Calculations on the CH$_2$CH(O)CHCH* + O* → CH$_2$CH(O)CHC* + OH* step on the (111) surface of Ir with r2SCAN+rVV10//rev-vdW-DF2 (remark: not checked against measurements) yield an energy change of the surface reaction, each species adsorbed on its own of -0.15 eV.
With rev-vdW-DF2, we obtain for the reaction Ru(Me-amd)2(CO)2* → Ru(Me-amd)(CO)2* + Me-amd* on Ru(10-11) (Me-amd: N,N'-dimethylacetamidinate) (remark: this method puts whole depositions too far uphill) an energy change of the surface reaction, each species adsorbed on its own of -1.23 eV.
Calculations on the reaction Ta(NMe2)5 → Ta(NMe2)4* + NMe2* (Ta(NMe2)5 = pentakis(dimethylamido)tantalum) at a full inhibitor layer of butanethiol (bound by BuSH → C4H9* + S* + ½ H2; 2.7 per nm²) on clean (110) facet of W (1.48 nm² periodic slab model) with r2SCAN+rVV10 (remark: not checked against measurements; a product has no bond to the surface, and might desorb; the inhibitors move aside, over an unknown barrier) yield a ΔE, separated reactants → adsorbed products of 0.14 eV.
With optB88-vdW//rev-vdW-DF2, we obtain for the reaction SiCl2I2* → SiClI2* + Cl* on Si-terminated C49-TiSi2(021) (axes a < c < b) (remark: not checked against measurements; the surface itself rearranges; an adsorbate has partly split) an energy change of the surface reaction, each species adsorbed on its own of -1.33 eV.
With r2SCAN+rVV10, we obtain for the etch step H(g) → H (on its neighbour Si), with the surface's Ge-Si parted (the first reaction of H• near the Ge-Si back bond of (*Si)2(*SiH)GeH) on Si$_{0.5}$Ge$_{0.5}$(100)-(2×1) surface, each dimer atom capped by one H (at a site where one Si atom starts bonded to Si at 2.35, Ge at 2.38, Ge at 2.40, Ge at 2.41 Å, 1.22 nm² cell) (remark: not checked against measurements; one random arrangement of the alloy) a reaction energy from the separated reactants to the product of -1.19 eV.
With r2SCAN+rVV10, we obtain for the reaction [C2H3O2]* + Ru(EtCp)(dmpd) → dmpd* + [C2H3O2]Ru(EtCp)* (Ru(EtCp)(dmpd) = (2,4-dimethylpentadienyl)(ethylcyclopentadienyl)ruthenium) at a full inhibitor layer of acetic acid (bound by AcOH + OH* → C2H3O2* + H2O; 3.4 per nm²) on amorphous SiO2 with 4.1 OH per nm² (1.45 nm² cell) (remark: not checked against measurements; one patch of a glass that a learned potential made; the slab has a lower form) a ΔE, separated reactants → adsorbed products of 0.16 eV and a ΔE$_r$ for non-interacting reactants going to non-interacting products of 2.10 eV.
Calculations on the etch step (*Si)2(*SiH)SiH + H2O2(g) → (*Si)2(*SiH)Si(OH) + H2O(g) (H2O2 replacing H) on (2×1) Si(100) with H on every dimer atom, one each (in-plane supercell area: 1.18 nm2) with RPBE//r2SCAN+rVV10 (remark: not checked against measurements) yield an energy change of reaction, separated reactants to products after desorption of -3.88 eV.
With r2SCAN+rVV10, we obtain for the reaction N-H* + Ru(tmm)(CO)3 → N-Ru(CO)3(tmm·H)* (Ru(tmm)(CO)3 = tricarbonyl(trimethylenemethane)ruthenium) at a full inhibitor layer of trichloro(propyl)silane (bound by Si(nPr)Cl3 + H* → SiC3H7Cl2* + HCl; 2.6 per nm²) on amorphous Si3N4 with 4.3 NH2 and 4.3 NH per nm² (1.16 nm² cell) (remark: not checked against measurements; its edge-sharing tetrahedra may be unusually reactive; one patch of a glass that a learned potential made; the slab has a lower form) a ΔE, separated reactants → adsorbed products of 2.15 eV.
Calculations on C$_2$H$_2$(ads) → 2 CH(ads) on Mo(111) with r2SCAN+rVV10//rev-vdW-DF2 (remark: not checked against measurements) yield an energy change of the surface reaction, each species adsorbed on its own of 0.14 eV.
With r2SCAN+rVV10//rev-vdW-DF2, we obtain for BHN(C(CH$_3$)(NCH$_3$))(CH$_3$)* → BN(C(CH$_3$)(NCH$_3$))(CH$_3$)* + H* on the Cu(111) surface (remark: not checked against measurements) an energy change of the surface reaction, each species adsorbed on its own of -0.05 eV.
With RPBE//rev-vdW-DF2, we obtain for the reaction Rh(CH3NC(CH3)NCH2)(CO)2* → Rh(CO)2* + CH3NC(CH3)NCH2* on Rh(111) (remark: this method puts whole depositions too far uphill; a bond is so stretched that an adsorbate may be little more than its pieces; a ligand is bound by another atom than usual) an energy change of the surface reaction, each species adsorbed on its own of -0.53 eV.
Calculations on the ligand transfer F* + BBr3 → Br* + BFBr2, which hands Br to a top Al atom (originally bonded to 3 O and 3 F) on fluorinated α-Al2O3(0001), with 15.3 F per nm² (1.37 nm² cell) with rev-vdW-DF2//r2SCAN+rVV10 (remark: not checked against measurements; a surface atom is also pulled from its site) yield an energy of reaction from the isolated reactants to the adsorbed products, without desorption of 1.52 eV.
With rev-vdW-DF2//r2SCAN+rVV10, we obtain for the reaction acetone → C3H6O* (in which its C bonds to the surface's N) on bare TiN(100) surface (1.16 nm² periodic slab model) (remark: not checked against measurements) a ΔE, separated reactants → adsorbed products of -0.64 eV.
Calculations on the reaction Ru(tmm)(CO)3 → Ru(tmm)(CO)2* + CO (Ru(tmm)(CO)3 = tricarbonyl(trimethylenemethane)ruthenium) at a full inhibitor layer of trimethoxy(propyl)silane (bound by Si(nPr)(OMe)3 + H* → SiC5H13O2* + CH4O; 1.6 per nm²), less one molecule per cell, on amorphous Ta$_2$O$_5$ film surface with an areal OH density of 4.7/nm² (1.27 nm² periodic slab model) with ωB97M-V//r2SCAN+rVV10 (remark: not checked against measurements; one patch of a glass that a learned potential made; the slab has a lower form) yield a ΔE, separated reactants → adsorbed products of 0.26 eV and a ΔE$_r$ for non-interacting reactants going to non-interacting products of 0.49 eV.